DFT results

Task: estimate the r2SCAN result for the (001) Pd₂₅Hf₅Te₈ surface (I4/m) (remark: on (001), next to Pd).
Answer: activation barrier Ea for dissociative adsorption of H₂S(g) calculated with the r2SCAN functional 0.26 eV, r²SCAN barrier height ΔE‡ for dissociating adsorbed H₂S 0.44 eV, ETS for H₂S dissociation in r2SCAN 0.26 eV and adsorption energy ΔE_ads of H₂S dissociated into neighboring fragments, calculated with r2SCAN -0.11 eV

Task: estimate the r2SCAN result for the (111) surface of L12 MnPt3 (Pm-3m) (remark: on (111), with the saddle 0.65 eV below the gas).
Answer: activation barrier Ea for dissociative adsorption of H₂S(g) calculated with the r2SCAN functional 0.00 eV

Task: estimate the r2SCAN result for the (100) PdAsSe surface (P2₁3) (remark: on (100), S next to Pd, H to As).
Answer: activation barrier Ea for dissociative adsorption of H₂S(g) calculated with the r2SCAN functional 0.27 eV, r²SCAN barrier height ΔE‡ for dissociating adsorbed H₂S 0.54 eV, ETS for H₂S dissociation in r2SCAN 0.27 eV and adsorption energy ΔE_ads of H₂S dissociated into neighboring fragments, calculated with r2SCAN 0.12 eV

Task: estimate the r2SCAN result for the (100) surface of CoNiSn3 (Pnma) (remark: on (100), S next to Sn, H to Ni).
Answer: activation barrier Ea for dissociative adsorption of H₂S(g) calculated with the r2SCAN functional 0.23 eV, r²SCAN barrier height ΔE‡ for dissociating adsorbed H₂S 0.39 eV, ETS for H₂S dissociation in r2SCAN 0.23 eV and adsorption energy ΔE_ads of H₂S dissociated into neighboring fragments, calculated with r2SCAN -0.65 eV

Task: estimate the r2SCAN result for the (100) spinel Ti₂LiO₄ surface (remark: on (100), with the saddle 0.47 eV below the gas).
Answer: activation barrier Ea for dissociative adsorption of H₂S(g) calculated with the r2SCAN functional 0.00 eV

Q: What does r2SCAN give for the (110) TlPt₄Rh₂Mg₅ surface (P4/mmm) (remark: on (110), with the saddle 0.80 eV below the gas)?
A: The activation barrier Ea for dissociative adsorption of H₂S(g) calculated with the r2SCAN functional is 0.00 eV.

Task: estimate the r2SCAN result for the (112̄0) NiCo₂Sb₃ surface (P6₃/mcm) (remark: on (11−20), with the saddle 0.22 eV below the gas).
Answer: activation barrier Ea for dissociative adsorption of H₂S(g) calculated with the r2SCAN functional 0.00 eV

Task: estimate the r2SCAN result for the (001) SnPd₆Mn₃ surface (C2/m) (remark: on (001), with the saddle 0.01 eV below the gas).
Answer: activation barrier Ea for dissociative adsorption of H₂S(g) calculated with the r2SCAN functional 0.00 eV

Task: estimate the r2SCAN result for the (001) surface of Mg5RhPd5Pb (P4/mmm) (remark: on (001), S nearest to Pb, H to Rh).
Answer: activation barrier Ea for dissociative adsorption of H₂S(g) calculated with the r2SCAN functional 0.36 eV, r²SCAN barrier height ΔE‡ for dissociating adsorbed H₂S 0.52 eV and ETS for H₂S dissociation in r2SCAN 0.36 eV

Q: What does r2SCAN give for the (0001) PbPd₆Mn surface (R3̄m) (remark: on (0001), with the saddle 0.29 eV below the gas)?
A: The activation barrier Ea for dissociative adsorption of H₂S(g) calculated with the r2SCAN functional is 0.00 eV.

Q: What does the study of a molecule's splitting in DFT (r2SCAN, on a path from the gas that only a learned potential relaxed) give for the (111) surface of L12 Pt3Sn (Pm-3m) (remark: on (111))?
A: The activation barrier Ea for dissociative adsorption of H₂S(g) calculated with the r2SCAN functional is 0.00 eV.

Task: estimate the r2SCAN result for the (111) L12 PbPd₃ surface (remark: on (111), with the saddle 0.42 eV below the gas).
Answer: activation barrier Ea for dissociative adsorption of H₂S(g) calculated with the r2SCAN functional 0.00 eV